{"formula": "AgPbAsS3", "sg": "P21/c", "case": "(001) surface, 3.6 Å film", "xc": "WC", "ionization energy [eV]": 5.0}
{"formula": "Al3NiHf2", "sg": "P6_3/mmc, No. 194", "xc": "HSE06", "density of states within about 0.4 eV of the Fermi level [states/eV per atom]": 0.602}
{"formula": "TaNb2ReS8", "sg": "Imm2", "case": "neutral S vacancy (site 2 of 4), 24-atom cell", "xc": "r²SCAN+rVV10", "mean outward shift of the defect site's first shell of neighbours [Å]": 0.142, "largest shift of a host atom [Å]": 0.358}
{"formula": "Al4InAs4Sb(11-20) surface", "sg": "R3m, No. 160", "case": "6.2 Å film", "xc": "r²SCAN", "surface energy [J/m2]": 0.7}
{"formula": "Al3BN2P2(11-20) surface", "sg": "P3m1, No. 156", "case": "4.9 Å film", "xc": "HSE12s", "remark": "doubtful: this k-mesh is coarse for a metal", "ionization energy [eV]": 5.8}
{"formula": "Co2Y2Mg3", "sg": "Cmmm, No. 65", "xc": "PBEsol", "density of states within about 0.4 eV of the Fermi level [states/eV per atom]": 0.850}
{"formula": "NiRhMo2(100) surface", "sg": "I4/mmm, No. 139", "case": "7.5 Å film", "xc": "r²SCAN", "mean distance to the nearest neighbour [Å]": 2.551, "distance between the film's outermost nuclei [Å]": 5.516, "shortest distance between two atoms [Å]": 2.535}
{"formula": "AlAg", "sg": "I4mm, No. 107", "case": "V(Ag)^0 (site 4 of 4), 24-atom cell", "xc": "mBEEF", "density of states within about 0.4 eV of the Fermi level [states/eV per atom]": 0.359}
{"formula": "Rh2TiSi", "sg": "I4/mmm, No. 139", "xc": "r²SCAN+rVV10", "density of states within about 0.4 eV of the Fermi level [states/eV per atom]": 0.464}
{"formula": "La4YAl3O12", "sg": "P-1", "xc": "r²SCAN", "density [g/cm³]": 6.346, "mean distance to the nearest neighbour [Å]": 2.009, "lattice constant a [Å]": 5.505, "lattice constant b [Å]": 5.539, "lattice constant c [Å]": 7.873, "mean distance from Y to its 6 nearest neighbours [Å]": 2.175}
{"formula": "In4SbTe3", "sg": "I4/mmm, No. 139", "xc": "v2-sregTM", "calculated band gap [eV]": 0.0}
{"formula": "Ca2CrN3", "sg": "P-1", "case": "(100) surface, 4.7 Å film", "xc": "HSE06", "calculated smallest direct gap [eV]": 1.934}
{"formula": "VRh2Ga", "sg": "P4/mmm", "case": "(110) surface, 5.9 Å film", "xc": "r²SCAN+SOC", "work function [eV]": 4.6}
{"formula": "Hf2PtS5Se", "sg": "P3m1", "case": "As substituting for Se, 1 in 4", "xc": "LDA", "remark": "doubtful", "net spin moment of the cell [μB]": 0.215, "largest spin moment on one atom [μB]": 0.032}
{"formula": "Hf4GeC2P", "sg": "P-6m2, No. 187", "xc": "r²SCAN", "formation energy [eV/atom]": -1.1}
{"formula": "Zn4Ba2SiGe3O14", "sg": "Pm, No. 6", "xc": "HSE06", "calculated band gap [eV]": 4.7}
{"formula": "Zr5Mg4", "sg": "I4/mmm, No. 139", "case": "V(Zr)^0 (next to 6 Mg and 6 Zr), 27-atom cell, Zr-rich", "xc": "PET-OMat-S (machine-learned potential)", "formation energy [eV]": 1.4}
{"formula": "ZrS2I2", "sg": "C2/m, No. 12", "case": "nanosheet, 4 layers", "xc": "r²SCAN+D3(BJ)", "cleavage energy [J/m2]": 0.2}
{"formula": "HgBe3Te3S", "sg": "R3m, No. 160", "xc": "PBEsol", "bulk modulus [GPa]": 60}
{"formula": "NbTaAl2O8", "sg": "Cm, No. 8", "xc": "HSE06", "lattice constant a [Å]": 12.12, "lattice constant b [Å]": 3.774, "lattice constant c [Å]": 6.443}
{"formula": "Ru3CuAl2", "sg": "P-3m1", "case": "(10-10) surface, 10.9 Å film", "xc": "r²SCAN+D3(BJ)-ATM", "density of states within about 0.2 eV of the Fermi level [states/eV per atom]": 0.793}
{"formula": "Hf3Si2", "sg": "P4/mbm, No. 127", "case": "Pd(Si), 6.25% Pd", "xc": "HSE06", "density of states within about 0.4 eV of the Fermi level [states/eV per atom]": 0.516}
{"formula": "SnZrSiGeO8", "sg": "I-4m2, No. 119", "xc": "PBEsol", "formation energy [eV/atom]": -2.4}
{"formula": "Cu2SrO2", "sg": "I4_1/amd, No. 141", "case": "Fe(Cu), 1 in 12", "xc": "r²SCAN+rVV10", "remark": "doubtful: it includes the strain energy of another functional's geometry", "substitution energy [eV]": 0.3}
{"formula": "Ni4ZrP2", "sg": "P4_2/mnm, No. 136", "case": "Hf(Zr), 1 in 4", "xc": "PBEsol", "remark": "doubtful: the average over energy may be far from the value at the Fermi level itself, and can even change the other way", "density of states within about 0.4 eV of the Fermi level [states/eV per atom]": 0.689}
{"formula": "MoCsO3", "sg": "P2_1/m, No. 11", "xc": "TASK", "net magnetic moment [μB/atom]": 0.2}
{"formula": "Nb4B2SnAs", "sg": "P-6m2, No. 187", "case": "vanadium incorporated on the niobium sublattice (site 1 of 2), 1 in 16", "xc": "r²SCAN", "lattice constant a [Å]": 3.335, "lattice constant c [Å]": 12.90, "mean distance from the doped site to its 3 nearest neighbours [Å]": 2.213, "change in volume per atom [%]": -0.992}
{"formula": "Sr2H3NO6", "sg": "P-62m, No. 189", "case": "K(Sr), 1 in 4", "xc": "r²SCAN+D4", "substitution energy [eV]": 5.7}
{"formula": "Al3CuZr3Si2", "sg": "P31m, No. 157", "case": "Pb(Al), 1 in 9", "xc": "LDA", "remark": "doubtful: it includes the strain energy of another functional's geometry", "substitution energy [eV]": 2.2}
{"formula": "MgFe2O4 (magnesium ferrite)", "sg": "P2/m, No. 10", "case": "Cd(Fe), 1 in 8", "xc": "PBEsol", "lattice constant a [Å]": 5.222, "lattice constant b [Å]": 3.096, "lattice constant c [Å]": 5.268, "mean distance from the doped site to its 4 nearest neighbours [Å]": 2.144, "change in volume per atom [%]": 2.423}
{"formula": "MgCd2S3", "sg": "Cm", "case": "neutral Cd vacancy (site 4 of 4), 36-atom cell, from the pure elements", "xc": "PBEsol", "remark": "doubtful", "formation energy [eV]": 4.3}
{"formula": "Al3InP4", "sg": "R3m, No. 160", "case": "V(P)^0 (site 3 of 4), 32-atom cell", "xc": "PBEsol", "remark": "doubtful: the moment doesn't fit the electron count, so bands are partly filled on this k-mesh", "net spin moment of the cell [μB]": 0.556, "largest spin moment on one atom [μB]": 0.042}